Computed values

We ran SevenNet-l3i5 (machine-learned potential) on GaAl3O6 in R-3 and found that its volume is 10 Å³ per atom. When Al2 La1 O6 Sc1 in Fm-3m is calculated with GW (G0W0@PBE), the calculated smallest direct gap is 3.319 eV. We ran DFT (PBE) on Pt4GeSi3 in Pm and found that its volume is 16 Å³ per atom. When Al3 In3 N4 P2 in Cm is calculated with PET-OMat-S (machine-learned potential), the formation energy is -0.4 eV per atom. We ran PBE+U on Ca2 Fe1 O6 Tl2 in Cmce and found that its volume is 14 Å³ per atom. We ran r2SCAN meta-GGA on Pb2OF2 in Cmmm and found that its formation energy is -1.9 eV per atom. We ran DFT (PBEsol) on C14 ScFe2 in P63/mmc (-1% biaxial strain in the (10-10) plane) and found that its lattice constant c is 7.842 Å, its density is 6.605 g/cm³, its mean distance to the nearest neighbour is 2.522 Å, its shortest distance from Fe to its first shell of neighbours is 2.362 Å, its longest distance from Fe to its first shell of neighbours is 2.443 Å and its strain normal to the (10-10) plane is 0.713 %. In experiments on unstrained ScFe2 (C14 MgZn2 type, P63/mmc), a = 4.953, c = 8.093 Å (polycrystal, X-ray diffraction). When LaMnRuSi2 in I-4m2 (+1.5% uniaxial strain along [100]) is calculated with r2SCAN meta-GGA, the net magnetic moment is 0.5 μB per atom. When PbSnHfZrO6 in F-43m (on the lattice of PbSnHfTiO6) is calculated with vdW-DF2, the calculated smallest direct gap is 2.245 eV. When ZnOsAs2 in R3m is calculated with MACE-MPA-0 (machine-learned potential), the elastic constant C11 is 64.39 GPa, the elastic constant C12 is 49.99 GPa, the elastic constant C13 is 13.57 GPa, the elastic constant C33 is 67.26 GPa and the elastic constant C44 is -0.68 GPa. We ran DFT-LDA on Se1 Sn1 Te1 in P3m1 and found that its density of states within about 0.2 eV of the Fermi level is 0.519 states/eV per atom and its mean Fermi velocity is 7.705 10⁵ m/s. We ran PBEsol+D3 on F3 Mg1 Na1 in Cmcm (started as Cmcm) and found that its calculated band gap is 6.7 eV.